Simulation summary

hexagonal Mg3CuAl3Ge2 (P-62m, #189) | PET-MAD-S 1.6 (machine-learned potential) | enthalpy of formation -0.18 eV atom⁻¹
BaW2Se6 (C2/m) | OFR2 | enthalpy of formation -0.69 eV atom⁻¹
monoclinic Ir3Al5 (P2/m, #10) | PET-MAD-S 1.6 (machine-learned potential) | enthalpy of formation -0.64 eV atom⁻¹
InHBr (Immm) | GAM | enthalpy of formation -0.53 eV atom⁻¹
NaPS2 (C2/c) | r2SCAN | enthalpy of formation -0.68 eV atom⁻¹
tetragonal ordered PbSe0.25Te0.75 (P4/mmm, #123) | r2SCAN | enthalpy of formation -0.53 eV atom⁻¹
cubic BaSrCdMoO6 (F-43m, #216) | PBEsol | enthalpy of formation -2.31 eV atom⁻¹
rhombohedral Ta2Ni3Rh (R-3m, #166) | HSE06 | enthalpy of formation -0.20 eV atom⁻¹
monoclinic Pb2Ge3 (C2/m, #12) | PBEsol | enthalpy of formation 0.22 eV atom⁻¹
tetragonal Ag2PSe4 (I-42m, #121) | HSE06 (remark: doubtful: it includes the strain energy of another functional's geometry) | enthalpy of formation -0.08 eV atom⁻¹
trigonal Hf3CN2 (P-3m1, #164) | mBEEF (remark: doubtful: it includes the strain energy of another functional's geometry) | enthalpy of formation -1.61 eV atom⁻¹
Ti2AuC MAX phase | r2SCAN | enthalpy of formation -0.77 eV atom⁻¹
Cd6TeS5 (Cm) | PBEsol+D3 | enthalpy of formation -0.51 eV atom⁻¹
Hf2TiN (P63/mmc) | TM | enthalpy of formation -0.93 eV atom⁻¹
tetragonal Ni2AuZn3 (P4/mmm, #123) | HSE06 | enthalpy of formation -0.24 eV atom⁻¹
CdHgMn2Te4 (P3m1) | r2SCAN (remark: not the ground state) | enthalpy of formation -0.47 eV atom⁻¹